DFT results

DFT (PBEsol) run on the Σ41 (540)[001] symmetric tilt grain boundary in bcc Mo (remark: the same calculation in r2SCAN missed its lab check) finished: GBE (grain boundary energy) = 1.420 J m-2
DFT (PBEsol) run on (55-1)/(117)[1-10] asymmetric tilt CSL boundary (Σ = 3) in B1-phase TiN (remark: not checked against measurements; a lower structure may exist) finished: GBE (grain boundary energy) = 2.086 J m-2
DFT (r2SCAN) run on (30-32)[1-210] symmetric tilt grain boundary of hcp Ru (remark: this method missed its lab check) finished: grain boundary energy (γgb) = 1.683 J m-2, ΔV/A = 0.21 Å
DFT (r2SCAN) run on (20-25) twin boundary in WC-type WC (remark: not checked against measurements; a lower structure may exist) finished: grain boundary energy (γgb) = 2.906 J m-2, ΔV/A = 0.15 Å
DFT (r2SCAN) run on Σ7 (321)[-111] symmetric tilt grain boundary in fcc Rh (remark: this method missed its lab check) finished: GBE (grain boundary energy) = 1.348 J m-2, ΔV/A = 0.25 Å
RPBE run on asymmetric (-1 -1 0)/(1 4 -3) GB (θ = 93°) in TiSi with the FeB structure (remark: not checked against measurements; a lower structure may exist) finished: grain boundary energy (γgb) = 1.35 J m-2
DFT (PBEsol) run on the asymmetric 52.2° grain boundary (5 -11 3)/(-5 -9 7) (Σ31) in fcc Cu (remark: not checked against measurements) finished: grain boundary energy (γgb) = 0.83 J m-2
RPBE run on Σ75 (7-51)[11-2] symmetric tilt grain boundary in CsCl-type NiAl (remark: not checked against measurements; may depend on the cell's size) finished: GBE (grain boundary energy) = 1.094 J m-2